rev-vdW-DF2 + harmonic transition-state theory gives inward diffusion of N at the Ni/Si-terminated NiSi(010) surface (axes b < a < c, the most weakly bound atom of an adsorbed layer of 10.4 N atoms/nm² (6 per cell), with the others left on the surface, from its most stable site on the surface to that up to 2.15 Å deep) (remark: not checked against measurements; a lower route may have been missed; the saddle leads to a state with a displaced host atom) a log₁₀[k(200 °C)/s⁻¹] of -2.5, a log₁₀[k(300 °C)/s⁻¹] of 0.2 and a log₁₀[k(400 °C)/s⁻¹] of 2.1.
LAK on r2SCAN geometries gives an O atom (bonded to 1 Ga and 2 Zn; 3.32 Å from the defect) at an O vacancy holding two H (charge 0; as two H on metals; the missing O was bonded to 2 In and 1 Ga; nearest metals Ga at 2.0 Å, In at 2.0 Å, In at 2.2 Å, Ga at 3.2 Å and Ga at 3.4 Å) in amorphous In-Ga-Zn-O (In:Ga:Zn = 3:2:1) (remark: such values missed their lab check; a learned potential made the glass) a ¹⁷O NMR quadrupolar coupling parameter C_Q of 4.82 MHz.